First-principles data

crystal  symmetry  case  method  κ_L along a in a single 100 nm grain [W m⁻¹ K⁻¹]  lattice thermal conductivity κ_L of an individual 100 nm crystallite along the b axis [W m⁻¹ K⁻¹]  intragrain lattice thermal conductivity along c for a grain size of 100 nm [W m⁻¹ K⁻¹]
Ba3Cu3Sc4O12  I4/mcm  for T = 300 K  r²SCAN  1.7  1.7  2.4
Sr3Ge2O7  I4/mmm  for T = 600 K  r²SCAN  3.9  3.9  2.1
FeIn2TeO8  Cmmm  for T = 600 K  r2SCAN+U  5.3  3.5  4.8
ordered Hf0.5Ti0.5O2  P2_12_12  for T = 600 K  r²SCAN  2.5  3.1  1.7
CdAlSbSe  R3m  for T = 300 K  r2SCAN+rVV10  5.0  5.0  3.5
CeTi2O6  C2/c  at 300 K  r²SCAN  2.1  2.4  3.4
Ca2NiCoSi4O12  C2  for T = 600 K  r2SCAN+U  2.7  2.5  5.0
BaNd2PdO5  P4/mbm  for T = 300 K  r²SCAN  2.4  2.4  2.5